DFT results

AFQMC predicts that monoclinic NaSe₃Tl (Cm, #8) has an E_coh of 2.740 eV atom⁻¹.
AFQMC predicts that RbKHgTe (I-4m2) has an E_coh of 2.033 eV atom⁻¹.
AFQMC gives NaAuC2 (P-6m2) an E_coh of 4.671 eV atom⁻¹.
AFQMC predicts that tetragonal AsBa₂K₂P (P4̄m2, #115) has an E_coh of 2.849 eV atom⁻¹.